Q: What does MACE-MPA-0 (machine-learned potential) give for Li2PdO2 (C2/m, monoclinic)?
A: The energy relative to the Immm order is 208.4 meV/atom.

Task: estimate the WC result for Sn3SiO8 (Pmmm) (Pmmm order with 0% unlike pairs) (remark: doubtful: it includes the strain energy of another functional's geometry).
Answer: energy relative to the Immm order 64.70 meV/atom

Q: What does PBEsol give for Cd2HgF6 (C2/c, monoclinic)?
A: The energy relative to the Immm order is -0.020 meV/atom.

Q: What does HSE06 give for ordered Hf0.75Ti0.25O2 (Pmmm, orthorhombic) (remark: doubtful: it includes the strain energy of another functional's geometry)?
A: The energy relative to the Immm order is 12.67 meV/atom.

Q: What does PET-OMAD-S+D3(BJ) (machine-learned potential) give for Sc2GaN3 (C2/m, monoclinic)?
A: The energy relative to the Immm order is -5.648 meV/atom.

Task: estimate the PW91 result for Mg2ZnO3 (C2/m, monoclinic) (remark: doubtful: it includes the strain energy of another functional's geometry).
Answer: energy relative to the Immm order 0.738 meV/atom

Q: What does PBEsol give for ordered Ge0.75Si0.25O2 (Cmmm, orthorhombic) (remark: doubtful: it includes the strain energy of another functional's geometry)?
A: The energy relative to the Immm order is -2.749 meV/atom.

Task: estimate the PW91 result for TiV3O8 (Pmmm) (remark: doubtful: it includes the strain energy of another functional's geometry).
Answer: energy relative to the Immm order 2.458 meV/atom

Task: estimate the SevenNet-0 (machine-learned potential) result for Sc2InN3 (C2/m, monoclinic).
Answer: energy relative to the Immm order -2.834 meV/atom

Q: What does PBE give for TiSnSi2O8 (Imm2)?
A: The energy relative to the Immm order is -0.223 meV/atom.

Q: What does PBE give for YSc2N3 (C2/c) (remark: doubtful: it includes the strain energy of another functional's geometry)?
A: The energy relative to the Immm order is -0.176 meV/atom.

Task: estimate the GFN1-xTB (tight binding) result for Pb3SeTe2 (C2/m) (C2/m order).
Answer: energy relative to the Immm order -11.25 meV/atom